Simulation summary

Formula  Symmetry  Theory  Result
Pt₃Au₂  No. 166  r2SCAN  Fermi velocity (RMS average) 5.06 10⁵ m/s; Drude plasma frequency for E ∥ a 7.12 eV; plasma frequency ω_p along b 7.12 eV; unscreened plasma frequency along c 5.81 eV
HfAu₃  No. 59  r2SCAN  Fermi velocity (RMS average) 6.25 10⁵ m/s; Drude plasma frequency for E ∥ a 4.50 eV; plasma frequency ω_p along b 5.72 eV; unscreened plasma frequency along c 3.70 eV
Ti₃Re  No. 225  r2SCAN  Fermi velocity (RMS average) 4.61 10⁵ m/s; Drude plasma frequency for E ∥ a 6.10 eV; plasma frequency ω_p along b 6.10 eV; unscreened plasma frequency along c 6.10 eV
WC-type ZrSe  No. 187  r2SCAN  Fermi velocity (RMS average) 3.23 10⁵ m/s; Drude plasma frequency for E ∥ a 0.99 eV; plasma frequency ω_p along b 0.99 eV; unscreened plasma frequency along c 1.18 eV
HfTa3C2  P-3m1  r2SCAN  Fermi velocity (RMS average) 3.67 10⁵ m/s; Drude plasma frequency for E ∥ a 2.82 eV; plasma frequency ω_p along b 2.82 eV; unscreened plasma frequency along c 3.37 eV
VCo₂Ni  No. 166  r2SCAN  Fermi velocity (RMS average) 2.13 10⁵ m/s; Drude plasma frequency for E ∥ a 2.66 eV; plasma frequency ω_p along b 2.66 eV; unscreened plasma frequency along c 2.59 eV
Ti4CN3  R-3m  r2SCAN  Fermi velocity (RMS average) 6.37 10⁵ m/s; Drude plasma frequency for E ∥ a 6.54 eV; plasma frequency ω_p along b 6.54 eV; unscreened plasma frequency along c 5.54 eV
Zr₂Ni₂In  No. 127  r2SCAN  Fermi velocity (RMS average) 3.72 10⁵ m/s
MgPt₅Be₄  No. 123  r2SCAN  Fermi velocity (RMS average) 12.06 10⁵ m/s; Drude plasma frequency for E ∥ a 6.42 eV; plasma frequency ω_p along b 6.42 eV; unscreened plasma frequency along c 6.23 eV
W₅Si₃N  No. 193  r2SCAN  Fermi velocity (RMS average) 3.35 10⁵ m/s; Drude plasma frequency for E ∥ a 3.21 eV; plasma frequency ω_p along b 3.21 eV; unscreened plasma frequency along c 4.41 eV
Pt₃Cd₂  No. 139  r2SCAN  Fermi velocity (RMS average) 8.24 10⁵ m/s; Drude plasma frequency for E ∥ a 7.02 eV; plasma frequency ω_p along b 7.02 eV; unscreened plasma frequency along c 4.93 eV
Nb₄AlC₂  No. 194  r2SCAN  Fermi velocity (RMS average) 3.88 10⁵ m/s; Drude plasma frequency for E ∥ a 4.63 eV; plasma frequency ω_p along b 4.63 eV; unscreened plasma frequency along c 2.28 eV